Relaxed structures from a DFT study of the ligand transfer F* + Si(CH3)4 → CH3* + SiF(CH3)3, which hands CH3 to a top Pb atom (originally bonded to 7 F) on β-PbF2(111)

They can include metastable forms and reference structures, such as a clean host or a free molecule. Learned potentials proposed many of the starting structures, and made any amorphous part.

A slab (C4F54H12Pb27Si), relaxed in r2SCAN+rVV10 with the first 18 atoms held:
98
Lattice="12.4969 0 0 6.2484 10.8226 0 0 0 27.5" pbc="T T F"
F 4.166 0.001 6.001
F 8.331 0.001 6
F 12.496 0.004 6
F 2.083 3.609 6.001
F 6.249 3.609 6
F 10.413 3.61 6.001
F 4.167 7.217 6
F 8.331 7.219 6
F 12.497 7.216 6.001
Pb 4.162 2.405 6.655
Pb 8.329 2.406 6.654
Pb 12.493 2.402 6.655
Pb 6.244 6.012 6.654
Pb 10.411 6.012 6.655
Pb 14.575 6.012 6.655
Pb 8.329 9.618 6.656
Pb 12.495 9.621 6.655
Pb 16.66 9.619 6.654
F 2.083 1.206 7.546
F 6.247 1.204 7.546
F 10.414 1.206 7.549
F 4.166 4.81 7.545
F 8.331 4.811 7.549
F 12.497 4.813 7.55
F 6.249 8.42 7.548
F 10.413 8.42 7.549
F 14.58 8.418 7.549
F 4.163 2.405 9.11
F 8.33 2.403 9.112
F 12.493 2.402 9.113
F 6.245 6.016 9.112
F 10.413 6.013 9.112
F 14.58 6.016 9.113
F 8.326 9.621 9.114
F 12.501 9.621 9.113
F 16.661 9.621 9.113
Pb 2.085 1.205 10.013
Pb 6.245 1.205 10.013
Pb 10.414 1.207 10.024
Pb 4.164 4.808 10.014
Pb 8.333 4.813 10.027
Pb 12.491 4.813 10.028
Pb 6.251 8.416 10.024
Pb 10.412 8.415 10.028
Pb 14.573 8.416 10.022
F 4.162 0.003 10.928
F 8.328 0.002 10.932
F 12.495 0 10.931
F 2.084 3.607 10.928
F 6.245 3.607 10.927
F 10.411 3.621 10.932
F 4.163 7.213 10.932
F 8.341 7.211 10.931
F 12.485 7.208 10.932
F 2.08 1.203 12.487
F 6.248 1.202 12.486
F 10.415 1.254 12.495
F 4.166 4.811 12.486
F 8.325 4.811 12.499
F 12.5 4.807 12.5
F 6.289 8.393 12.494
F 10.415 8.421 12.499
F 14.536 8.395 12.496
Pb 0.022 0.014 13.367
Pb 4.163 0 13.387
Pb 8.304 0.012 13.366
Pb 6.247 3.611 13.387
Pb 10.411 3.603 13.404
Pb 14.574 3.61 13.387
Pb 4.164 7.19 13.366
Pb 8.328 7.215 13.404
Pb 12.497 7.217 13.404
F 16.661 9.621 13.794
F 4.164 2.405 14.044
F 8.32 2.411 14.046
F 14.58 6.002 14.047
F 8.34 9.629 14.047
F 12.506 2.41 14.051
F 6.246 6.001 14.05
F 10.412 6.014 14.052
F 12.487 9.628 14.05
H 10.41 0.646 15.502
H 5.763 8.7 15.507
H 15.065 8.698 15.508
C 10.403 0.583 16.592
C 5.712 8.745 16.597
C 15.126 8.726 16.598
H 9.514 1.115 16.944
H 6.617 9.251 16.945
H 11.277 1.129 16.956
H 5.749 7.716 16.968
H 15.111 7.691 16.952
H 14.216 9.21 16.963
Si 16.662 9.627 17.191
C 16.663 9.63 19.064
H 16.666 8.613 19.464
H 15.78 10.137 19.46
H 17.542 10.144 19.46

A slab (C4F54H12Pb27Si), relaxed in r2SCAN+rVV10 with the first 18 atoms held:
98
Lattice="12.4969 0 0 6.2484 10.8226 0 0 0 27.5" pbc="T T F"
F 4.166 0.001 6.001
F 8.331 0.001 6
F 12.496 0.004 6
F 2.083 3.609 6.001
F 6.249 3.609 6
F 10.413 3.61 6.001
F 4.167 7.217 6
F 8.331 7.219 6
F 12.497 7.216 6.001
Pb 4.162 2.405 6.655
Pb 8.329 2.406 6.654
Pb 12.493 2.402 6.655
Pb 6.244 6.012 6.654
Pb 10.411 6.012 6.655
Pb 14.575 6.012 6.655
Pb 8.329 9.618 6.656
Pb 12.495 9.621 6.655
Pb 16.66 9.619 6.654
F 2.082 1.204 7.546
F 6.248 1.202 7.549
F 10.415 1.204 7.549
F 4.167 4.811 7.549
F 8.331 4.812 7.549
F 12.496 4.812 7.55
F 6.249 8.42 7.545
F 10.412 8.419 7.547
F 14.58 8.42 7.549
F 4.162 2.407 9.112
F 8.33 2.405 9.111
F 12.496 2.407 9.113
F 6.244 6.014 9.112
F 10.416 6.012 9.113
F 14.577 6.013 9.114
F 8.329 9.62 9.11
F 12.497 9.618 9.112
F 16.659 9.617 9.112
Pb 2.081 1.2 10.013
Pb 6.25 1.204 10.025
Pb 10.409 1.204 10.026
Pb 4.168 4.808 10.024
Pb 8.329 4.806 10.027
Pb 12.491 4.808 10.023
Pb 6.249 8.419 10.014
Pb 10.411 8.418 10.015
Pb 14.577 8.422 10.022
F 0 -0.001 10.927
F 8.329 0.01 10.931
F 2.082 3.606 10.928
F 6.256 3.601 10.931
F 10.401 3.602 10.932
F 4.165 7.215 10.93
F 8.33 7.217 10.927
F 12.493 7.215 10.931
F 10.411 10.82 10.927
F 2.081 1.203 12.487
F 6.244 1.195 12.499
F 10.418 1.203 12.498
F 4.199 4.785 12.494
F 8.325 4.814 12.499
F 12.456 4.79 12.495
F 6.248 8.417 12.487
F 10.413 8.417 12.489
F 14.577 8.459 12.494
Pb 12.494 0.003 13.387
Pb 2.086 3.582 13.368
Pb 6.245 3.608 13.402
Pb 10.415 3.608 13.401
Pb 4.181 7.229 13.369
Pb 8.326 7.213 13.387
Pb 12.473 7.223 13.37
Pb 10.415 10.82 13.387
Pb 14.576 10.821 13.401
F 14.579 6.012 13.828
F 4.161 2.391 14.043
F 8.328 2.404 14.048
F 12.496 2.397 14.05
F 10.401 6.021 14.043
F 8.329 9.62 14.042
F 16.673 9.622 14.044
F 6.251 6.016 14.055
F 12.489 9.622 14.051
H 3.675 5.048 15.549
H 12.951 5.08 15.537
H 14.593 7.832 15.572
C 3.531 4.957 16.629
C 12.955 5.217 16.621
C 14.715 7.746 16.654
H 3.404 3.894 16.853
H 12.099 5.85 16.873
H 15.692 8.168 16.909
H 12.78 4.237 17.073
H 4.458 5.283 17.109
H 13.954 8.378 17.12
Si 14.564 5.967 17.229
C 14.558 5.944 19.103
H 14.496 4.923 19.487
H 15.468 6.395 19.508
H 13.707 6.5 19.505

A slab (CF53H3Pb27), relaxed in r2SCAN+rVV10 with the first 18 atoms held:
84
Lattice="12.4969 0 0 6.2484 10.8226 0 0 0 27.5" pbc="T T F"
F 4.166 0.001 6.001
F 8.331 0.001 6
F 12.496 0.004 6
F 2.083 3.609 6.001
F 6.249 3.609 6
F 10.413 3.61 6.001
F 4.167 7.217 6
F 8.331 7.219 6
F 12.497 7.216 6.001
Pb 4.162 2.405 6.655
Pb 8.329 2.406 6.654
Pb 12.493 2.402 6.655
Pb 6.244 6.012 6.654
Pb 10.411 6.012 6.655
Pb 14.575 6.012 6.655
Pb 8.329 9.618 6.656
Pb 12.495 9.621 6.655
Pb 16.66 9.619 6.654
F 6.258 1.209 7.542
F 10.41 1.209 7.547
F 4.177 4.815 7.541
F 8.333 4.806 7.547
F 12.485 4.806 7.542
F 14.588 8.427 7.541
F 2.082 1.2 7.551
F 6.232 8.411 7.617
F 10.409 8.422 7.551
F 4.147 2.35 9.097
F 8.339 2.412 9.105
F 12.52 2.39 9.098
F 6.3 6.014 9.125
F 10.411 6.042 9.099
F 14.533 5.987 9.109
F 8.353 9.634 9.087
F 12.439 9.635 9.097
F 16.688 9.666 9.125
Pb 2.085 1.189 9.988
Pb 6.245 1.202 9.991
Pb 10.417 1.211 10.012
Pb 4.167 4.843 10.039
Pb 8.339 4.811 10.012
Pb 12.505 4.816 10.032
Pb 10.402 8.429 9.988
Pb 14.607 8.406 10.038
Pb 6.181 8.38 10.066
F 16.639 7.203 10.562
F 8.355 0.073 10.9
F 6.322 3.595 10.9
F 14.552 3.603 10.928
F 12.478 7.194 10.928
F 10.418 3.611 10.968
F 8.335 7.228 11.006
F 6.26 10.822 11.005
F 10.384 10.807 10.973
F 4.193 4.571 12.439
F 14.385 8.564 12.439
F 6.184 1.167 12.486
F 10.442 1.226 12.507
F 2.138 1.39 12.529
F 8.364 4.825 12.507
F 12.559 4.847 12.507
F 10.602 8.373 12.529
F 6.016 8.284 12.659
Pb 2.149 3.53 13.345
Pb 12.461 7.313 13.344
Pb 4.187 0.014 13.394
Pb 8.295 0.003 13.357
Pb 12.454 0.04 13.389
Pb 6.233 3.577 13.357
Pb 10.427 3.616 13.379
Pb 8.343 7.162 13.389
F 8.338 9.625 13.581
F 8.377 2.433 13.991
F 12.561 2.402 14.011
F 10.444 6.071 14.009
F 6.351 5.871 14.095
F 16.59 9.782 14.094
F 4.112 2.38 14.164
F 12.447 9.589 14.164
Pb 4.578 7.455 14.284
H 6.863 8.779 15.52
C 5.985 8.27 15.93
H 6.333 7.441 16.552
H 5.439 8.981 16.554
